First-principles data

With DFT (PBEsol), we obtain for the U-Ni-Zn-Sn compound U$_2$NiZnSn$_2$ (P$\bar{6}$m2) (+3% isotropic strain within the (0001) plane) (remark: doubtful: the result may have an error that comes from the set-up or the analysis) a highest spin magnetic moment among all atomic sites of 2.080 μB. Calculations on Br₄Cl₂RuTl₂ (C2/m) (-0.75% biaxial strain in the (010) plane) with HSE06 hybrid DFT yield a highest spin magnetic moment among all atomic sites of 1.620 μB. With HISS, we obtain for the hafnium cobalt selenide Hf$_4$CoSe$_8$ (C2/m) a highest spin magnetic moment among all atomic sites of 1.960 μB. Calculations on NbCu3 (Pm-3m) with DFT (PBEsol) (remark: doubtful) yield a highest spin magnetic moment among all atomic sites of 0.447 μB. Calculations on M-GdNbO$_4$ with TASK yield a highest spin magnetic moment among all atomic sites of 6.749 μB. With rMS-RPBEl, we obtain for Cs$_2$FeBrF$_6$ (I4/mmm) (uniaxial [110] strain of +2.4%) a highest spin magnetic moment among all atomic sites of 2.762 μB. Calculations on the barium uranium manganese sulfide Ba$_2$UMnS$_6$ (Fm$\bar{3}$m) (uniaxial [110] strain of +0.5%) with r2SCAN meta-GGA yield a highest spin magnetic moment among all atomic sites of 4.164 μB, an E(ε) − E(0) of 0.130 meV per atom and a σ$_{uniaxial}$ (tensile > 0) of 0.358 GPa. Calculations on the magnesium iron tantalum oxide MgFe$_2$TaO$_6$ (R3) with r2SCAN meta-GGA (remark: not the ground state) yield a highest spin magnetic moment among all atomic sites of 3.986 μB. Calculations on the vanadium telluride VTe$_2$ (P6$_3$mc) (under 2 GPa pressure) with DFT-LDA (remark: doubtful) yield a highest spin magnetic moment among all atomic sites of 0.000 μB. Calculations on Mn2InTaO6 (R3) with DFT (PBEsol) (remark: doubtful: differences from other cells or methods may come from unequal k-meshes, smearings or other settings) yield a highest spin magnetic moment among all atomic sites of 4.104 μB. Calculations on the neptunium sulfide Np$_2$S$_5$ (P4$_2$/nmc) with DFT (PBEsol) (remark: doubtful: the k-mesh, or the interpolation on it, may be too coarse) yield a highest spin magnetic moment among all atomic sites of 2.956 μB. Calculations on the titanium vanadium oxide Ti$_3$VO$_8$ (Immm) (+1.5% isotropic strain within the (100) plane) with r2SCAN meta-GGA yield a highest spin magnetic moment among all atomic sites of 0.968 μB, an E(ε) − E(0) of 5.142 meV per atom and a mean biaxial stress (tension positive) of 5.458 GPa. Calculations on SeO$_4$ (C2/c) with B3LYP (remark: not the ground state) yield a highest spin magnetic moment among all atomic sites of 0.521 μB. Calculations on MnS6F2 (C2/m) (spins ferromagnetic) with DD-r²SCANH yield a highest spin magnetic moment among all atomic sites of 4.621 μB. With N12, we obtain for the magnesium silver manganese oxide MgAg$_2$MnO$_4$ (P2/m) ((001) plane strained biaxially by -2.25%, remaining dimensions unchanged) a highest spin magnetic moment among all atomic sites of 2.617 μB, an E(ε) − E(0) of 12.17 meV per atom and a mean biaxial stress (tension positive) of -7.387 GPa. Calculations on the barium lead manganese oxide BaPbMnO$_4$ (I4mm) with mBJ yield a highest spin magnetic moment among all atomic sites of 2.500 μB.